When Ti2Ca2BaO7 in I4/mmm is calculated with r2SCAN, the crystallographic density Dx is 4.66 g/cm3, the ΔE vs. competing phases is 26 meV per atom and the cohesive energy Ec is 6.32 eV per atom.
We ran r2SCAN on Sn3Ni8Mn5 in R-3m and found that its crystallographic density Dx is 8.55 g/cm3, its ΔE vs. competing phases is 22 meV per atom, its cohesive energy Ec is 4.19 eV per atom and its D(EF) is 0.56 per eV per atom.
We ran r2SCAN on ZrHf3O8 in I-42m and found that its crystallographic density Dx is 9.37 g/cm3, its ΔE vs. competing phases is 43 meV per atom and its cohesive energy Ec is 7.70 eV per atom.
When Ni4Cu3NaO12 in Im-3 is calculated with r2SCAN, the crystallographic density Dx is 5.99 g/cm3, the ΔE vs. competing phases is 61 meV per atom, the cohesive energy Ec is 4.17 eV per atom and the D(EF) is 0.31 per eV per atom.